formula & space group & theory & result \\
\hline
SrCuGe & I41md & DFT (r2SCAN) & interband contribution to ε2 at 0.5 eV 33; interband contribution to ε2 at 0.75 eV 16; interband contribution to ε2 at 1 eV 12; interband contribution to ε2 at 1.25 eV 16; interband contribution to ε2 at 1.5 eV 25; interband contribution to ε2 at 2 eV 11 \\
Pd7AgGa2 & I4/mmm, #139 & DFT (r2SCAN) & CIELAB lightness L* 80; color coordinate a* -1; b* value 5; C* value in CIELAB color space 5 \\
RbSrDyCl6 & P-31c, #163 & r2SCAN+rVV10 & electron band mass 4.70 m₀ \\
Ba3Pt4Bi4 & Immm, #71 & r2SCAN+rVV10 & DOS at EF with SOC 0.46 per eV per atom \\